DFT results

La3ThNb8Al16 in I4/mmm
functional: r2SCAN
V/N: 19.4 Å³/atom